Computed values

HSE06 predicts that oxygen vacancy (V_O) close to the interface between amorphous Al₂O₃ and amorphous InGaZnO₄ (at a depth of 2.4 Å in amorphous InGaZnO₄ from interface 1) (remark: one site in one model; shallow levels aren't counted; a nearby site is lower; a lower state of another sort isn't counted; a lower structure may be missing) has a stable charge across the gap of amorphous InGaZnO4 of 2 e. HISS predicts that W_Ga accompanied by added F near the interface of an a-SiO₂ layer on a-InGaZnO₄ (model #2) (at a depth of 4.0 Å in amorphous InGaZnO₄ from interface 1) (remark: one site in one model; shallow levels aren't counted; includes a wider rearrangement of the stack) has a stable charge across the gap of amorphous InGaZnO4 of 2 e. HSE06 predicts that near-interfacial H_i defect in an a-HfO₂/a-InGaZnO₄ stack (6.8 Å inside a-InGaZnO₄ from interface 1, O coordination number 1 (q = +1) and 1 (q = -1)) (remark: one site in one model; shallow levels aren't counted) has a stable charge across the gap of amorphous InGaZnO4 of 1 e.